First-principles data

DFT (r2SCAN) gives IrLaAsO [#129] a La 5d contribution to N(EF) in states per eV per La atom of 0.17, a La 4f contribution to N(EF) in states per eV per La atom of 0.075, an Ir 5d contribution to N(EF) in states per eV per Ir atom of 0.36, an As 4s contribution to N(EF) in states per eV per As atom of 0.007, an As 4p contribution to N(EF) in states per eV per As atom of 0.33 and an O 2p contribution to N(EF) in states per eV per O atom of 0.035.

r2SCAN shifted to the HSE06 gap gives PdPm2BaO5 [#127] a refractive index in the long-wavelength limit of 2.16, an ε_inf of 4.65, a refractive index at a wavelength of 589 nm of 2.21, a Δn(λ → ∞) of 0.061, a Δn(589 nm) of 0.075 and a reciprocal dispersive power of 28.

DFT (r2SCAN) gives Rh5Y2As2 [#123] a reflectivity at 450 nm of 54 %, a reflectivity at 550 nm of 53 %, a reflectivity at 633 nm of 66 % and a reflectivity at 650 nm of 66 %.

r2SCAN+rVV10 gives Rh2BaSb [#166] a Vzz(Sb) of 8.41 ×10²¹ V/m², a quadrupole asymmetry parameter for antimony of 0.00, an absolute value of the nuclear quadrupole coupling constant of antimony of 110 MHz and a highest-frequency Sb NQR line of 33.1 MHz.

DFT (r2SCAN) gives CuIrTi2 [#123] an electron occupation of the 3d subshell per titanium atom of 2.9, an EF-referenced center of mass of the occupied Ti 3d partial DOS of -2.33 eV, an electron occupation of the 5d subshell per iridium atom of 7.9, an EF-referenced center of mass of the occupied Ir 5d partial DOS of -3.83 eV, an electron occupation of the 3d subshell per copper atom of 9.7 and an EF-referenced center of mass of the occupied Cu 3d partial DOS of -3.34 eV.

DFT (r2SCAN) predicts that AlPtSc2 [#123] has a g(EF) of 0.34 per eV per atom.

DFT (r2SCAN) predicts that Cu3Nb(PO4)4 [Pm] has a d ln M/d ln V of 0.04 and a hydrostatic bulk modulus of 47.2 GPa.

DFT (r2SCAN) gives HfCoZn3 [P21/m] an unscreened Drude plasma frequency ħω_p of 3.46 eV, an unscreened plasma energy (minimum over polarisation directions) of 3.11 eV, a ħω of the lowest plasmon of 15.33 eV, a Q_LSP (−ε′/ε″) at 633 nm of 0.05, a percentage of solar radiation absorbed by an opaque slab of 39 % and a T_vis of a 10 nm film of 19 %.

r2SCAN+U shifted to the HSE06 gap gives Ca2ZrMoO6 [P-1] a refractive index in the long-wavelength limit of 2.18, an ε_inf of 4.77, a refractive index at a wavelength of 589 nm of 2.27, a Δn(λ → ∞) of 0.072, a Δn(589 nm) of 0.089 and a threshold energy for direct absorption of 1 per micrometer of 3.27 eV.

hybrid DFT (HSE06) predicts that AgLi2AsSe4 [#82] has a calculated bandgap of 1.87 eV.

hybrid DFT (HSE06) gives CaGeN2 [Pna21] a calculated Eg^dir of 4.24 eV and a calculated electronic band gap Eg with SOC included of 4.24 eV.

DFT (r2SCAN) gives body-centered cubic arsenic a Bader volume averaged over As sites of 18.8 Å3.

DFT (r2SCAN) predicts that In5MgSc2 [#38] has a real part of the dielectric constant at a wavelength of 633 nm of -10 and an imaginary part of the dielectric function at 633 nm of 29.

DFT (r2SCAN) gives Cr4InCuS8 [#160] a g(EF) of 0.31 per eV per atom.

r2SCAN+U gives NaLiWF6 [C2/c] a magnetization of 0.20 T.

hybrid DFT (HSE06) gives CaTl2Br4 [#55] a calculated bandgap of 3.72 eV.